First-principles data

r2SCAN+rVV10 with HSE06 band edges gives an Er dopant on a Ba site (ErBa) in BaMg$_2$Bi$_2$ intermetallic (P$\bar{3}$m1, trigonal) (in the growth environment that most promotes this defect) a midgap formation energy of 0.46 eV.
r2SCAN with HSE06 band edges predicts that N on Se's site in marcasite-type FeSe2 (Pnnm) (in the growth that favours it most) (remark: further charges may be stable) has a midgap formation energy of 4.24 eV.